First-principles data

Formula & Symmetry & Functional & E_form [eV/atom] \\
\hline
Al8Ag7Ni & Pm-3m & PET-OMat-S (machine-learned potential) & -0.04 \\